* one HCl molecule on free-standing graphene with a six-atom hole (one ring) whose 6 rim atoms are replaced by O: transition-state theory on HSE06-D3(BJ) on r2SCAN+rVV10 geometries (remark: not checked against measurements; rough, by a factor of ten or more; no tunnelling) log10 of the rate of crossing the barrier through the sheet in s⁻¹ (per opening, from the gas at 1 bar, 25 °C) -4.4, log10 of the rate of crossing the barrier through the sheet in s⁻¹ (per opening, from the gas at 1 bar, 400 °C) 0.8
* one Ar atom on free-standing monolayer h-BN with a triangular nine-atom hole (six B and three N) whose 9 rim atoms each carry one H: transition-state theory on r2SCAN+rVV10 (remark: not checked against measurements; rough, by a factor of ten or more; no tunnelling) log10 of the rate of crossing the barrier through the sheet in s⁻¹ (per opening, from the gas at 1 bar, 25 °C) 5.2, log10 of the prefactor for crossing the barrier through the sheet in s⁻¹ (per opening, from the gas at 1 bar, 25 °C) 6.3, log10 of the rate of crossing the barrier through the sheet in s⁻¹ (per opening, from the gas at 1 bar, 400 °C) 6.0, log10 of the prefactor for crossing the barrier through the sheet in s⁻¹ (per opening, from the gas at 1 bar, 400 °C) 6.5
* atomic Ar (one atom) on free-standing graphene with a single-ring hexavacancy lined by 6 O atoms in place of its rim carbons: transition-state theory on RPBE-D3(0) on r2SCAN+rVV10 geometries (remark: not checked against measurements; rough, by a factor of ten or more; no tunnelling) log10 of the rate of crossing the barrier through the sheet in s⁻¹ (per opening, from the gas at 1 bar, 25 °C) -3.9, log10 of the rate of crossing the barrier through the sheet in s⁻¹ (per opening, from the gas at 1 bar, 400 °C) 1.8
* freestanding single-vacancy graphene (one C removed) with one Si atom on it: transition-state theory on rev-vdW-DF2 on r2SCAN+rVV10 geometries (remark: not checked against measurements; only between two bound sites, not for getting free; rough, by a factor of ten or more; no tunnelling) log10 of the rate of crossing the barrier through the sheet in s⁻¹ (from where it lands, 25 °C) -3.9, log10 of the rate of crossing the barrier through the sheet in s⁻¹ (from where it lands, 400 °C) 5.4
* one Xe atom on free-standing monolayer h-BN with a ten-atom hole (two fused rings) whose 8 rim atoms each carry one H, the relaxed defect's two sides differ, and one is called the upper: transition-state theory on HSE06-D3(BJ) on r2SCAN+rVV10 geometries (remark: not checked against measurements; rough, by a factor of ten or more; no tunnelling) log10 of the rate of crossing the barrier through the sheet in s⁻¹ (per opening, from the gas at 1 bar, 25 °C) -5.7, log10 of the rate of crossing the barrier through the sheet in s⁻¹ (per opening, from the gas at 1 bar, 400 °C) 0.9
* one Ne atom on free-standing monolayer h-BN with a four-atom hole (one N and its three neighbours) whose 6 rim atoms are replaced by O: transition-state theory on r2SCAN+rVV10 (remark: not checked against measurements; rough, by a factor of ten or more; no tunnelling) log10 of the rate of crossing the barrier through the sheet in s⁻¹ (per opening, from the gas at 1 bar, 25 °C) 3.7, log10 of the prefactor for crossing the barrier through the sheet in s⁻¹ (per opening, from the gas at 1 bar, 25 °C) 6.2, log10 of the rate of crossing the barrier through the sheet in s⁻¹ (per opening, from the gas at 1 bar, 400 °C) 5.3, log10 of the prefactor for crossing the barrier through the sheet in s⁻¹ (per opening, from the gas at 1 bar, 400 °C) 6.4
* one CH$_4$ molecule on freestanding O-doped porous monolayer h-BN (one N and the three adjacent atoms removed, O substituting for the 6 rim atoms): transition-state theory on HSE06-D3(BJ) on r2SCAN+rVV10 geometries (remark: not checked against measurements; rough, by a factor of ten or more; no tunnelling) log10 of the rate of crossing the barrier through the sheet in s⁻¹ (per opening, from the gas at 1 bar, 25 °C) -30.7, log10 of the rate of crossing the barrier through the sheet in s⁻¹ (per opening, from the gas at 1 bar, 400 °C) -10.7
* one chlorine atom on suspended defect-free monolayer 1H-WS$_2$: transition-state theory on rev-vdW-DF2 on r2SCAN+rVV10 geometries (remark: not checked against measurements; the atom probably desorbs more easily than it passes; rough, by a factor of ten or more; no tunnelling) log10 of the rate of crossing the barrier through the sheet in s⁻¹ (from where it lands, 25 °C) -127.9, log10 of the rate of crossing the barrier through the sheet in s⁻¹ (from where it lands, 400 °C) -50.7
* one He atom on free-standing graphene with a six-atom hole (one ring): transition-state theory on HSE06-D3(BJ) on r2SCAN+rVV10 geometries (remark: not checked against measurements; rough, by a factor of ten or more; no tunnelling) log10 of the rate of crossing the barrier through the sheet in s⁻¹ (per opening, from the gas at 1 bar, 25 °C) 6.3, log10 of the rate of crossing the barrier through the sheet in s⁻¹ (per opening, from the gas at 1 bar, 400 °C) 7.1
* free-standing h-BN monolayer with one B vacancy and one P atom on its surface: transition-state theory on r2SCAN+rVV10 (remark: not checked against measurements; only between two bound sites, not for getting free; leaving the opening costs more; rough, by a factor of ten or more; no tunnelling) log10 of the rate of crossing the barrier through the sheet in s⁻¹ (from where it lands, 25 °C) -59.0, log10 of the prefactor for crossing the barrier through the sheet in s⁻¹ (from where it lands, 25 °C) 12.9, log10 of the rate of crossing the barrier through the sheet in s⁻¹ (from where it lands, 400 °C) -18.9, log10 of the prefactor for crossing the barrier through the sheet in s⁻¹ (from where it lands, 400 °C) 12.9
* one F atom on free-standing monolayer 1H-MoS2 with O in place of one S of the upper face: transition-state theory on r2SCAN+rVV10 (remark: not checked against measurements; the atom probably desorbs more easily than it passes; rough, by a factor of ten or more; no tunnelling) log10 of the rate of crossing the barrier through the sheet in s⁻¹ (from where it lands from above, 25 °C) -40.8, log10 of the prefactor for crossing the barrier through the sheet in s⁻¹ (from where it lands from above, 25 °C) 11.9, log10 of the rate of crossing the barrier through the sheet in s⁻¹ (from where it lands from above, 400 °C) -11.4, log10 of the prefactor for crossing the barrier through the sheet in s⁻¹ (from where it lands from above, 400 °C) 12.0
* freestanding single-vacancy graphene (one C removed) with one Cl atom on it: transition-state theory on rev-vdW-DF2 on r2SCAN+rVV10 geometries (remark: not checked against measurements; the atom probably desorbs more easily than it passes; rough, by a factor of ten or more; no tunnelling) log10 of the rate of crossing the barrier through the sheet in s⁻¹ (from where it lands, 25 °C) -59.9, log10 of the rate of crossing the barrier through the sheet in s⁻¹ (from where it lands, 400 °C) -19.8
* isolated He atom on unsupported monolayer WS$_2$ (1H phase) with one upper-surface S vacancy: transition-state theory on r2SCAN+rVV10 (remark: not checked against measurements; rough, by a factor of ten or more; no tunnelling) log10 of the rate of crossing the barrier through the sheet in s⁻¹ (per opening, from the gas at 1 bar, 25 °C) -92.1, log10 of the prefactor for crossing the barrier through the sheet in s⁻¹ (per opening, from the gas at 1 bar, 25 °C) 5.3, log10 of the rate of crossing the barrier through the sheet in s⁻¹ (per opening, from the gas at 1 bar, 400 °C) -37.1, log10 of the prefactor for crossing the barrier through the sheet in s⁻¹ (per opening, from the gas at 1 bar, 400 °C) 6.0
* one H2 molecule on free-standing pristine monolayer InSe: transition-state theory on r2SCAN+rVV10 (remark: not checked against measurements; rough, by a factor of ten or more; no tunnelling) log10 of the rate of crossing the barrier through the sheet in s⁻¹ (per opening, from the gas at 1 bar, 25 °C) -23.4, log10 of the prefactor for crossing the barrier through the sheet in s⁻¹ (per opening, from the gas at 1 bar, 25 °C) 5.4, log10 of the rate of crossing the barrier through the sheet in s⁻¹ (per opening, from the gas at 1 bar, 400 °C) -6.4, log10 of the prefactor for crossing the barrier through the sheet in s⁻¹ (per opening, from the gas at 1 bar, 400 °C) 6.4
* single CH$_4$ molecule on pristine free-standing 2D SiO$_2$ (hexagonal bilayer): transition-state theory on RPBE-D3(0) on r2SCAN+rVV10 geometries (remark: not checked against measurements; rough, by a factor of ten or more; no tunnelling) log10 of the rate of crossing the barrier through the sheet in s⁻¹ (per opening, from the gas at 1 bar, 25 °C) -32.3, log10 of the rate of crossing the barrier through the sheet in s⁻¹ (per opening, from the gas at 1 bar, 400 °C) -11.4
* one F atom on free-standing pristine monolayer 1H-WS2: transition-state theory on RPBE-D3(0) on r2SCAN+rVV10 geometries (remark: not checked against measurements; the atom probably desorbs more easily than it passes; rough, by a factor of ten or more; no tunnelling) log10 of the rate of crossing the barrier through the sheet in s⁻¹ (from where it lands, 25 °C) -54.9, log10 of the rate of crossing the barrier through the sheet in s⁻¹ (from where it lands, 400 °C) -17.9
* atomic Br (one atom) on free-standing graphene with a single-ring hexavacancy lined by 6 N atoms in place of its rim carbons: transition-state theory on HSE06-D3(BJ) on r2SCAN+rVV10 geometries (remark: not checked against measurements; may not be converged; the atom probably desorbs more easily than it passes; rough, by a factor of ten or more; no tunnelling) log10 of the rate of crossing the barrier through the sheet in s⁻¹ (from where it lands, 25 °C) -4.2, log10 of the rate of crossing the barrier through the sheet in s⁻¹ (from where it lands, 400 °C) 4.8
* one Xe atom on free-standing pristine graphene: transition-state theory on RPBE-D3(0) on r2SCAN+rVV10 geometries (remark: not checked against measurements; bonds of the sheet break open; rough, by a factor of ten or more; no tunnelling) log10 of the rate of crossing the barrier through the sheet in s⁻¹ (per opening, from the gas at 1 bar, 25 °C) -317.0, log10 of the rate of crossing the barrier through the sheet in s⁻¹ (per opening, from the gas at 1 bar, 400 °C) -137.4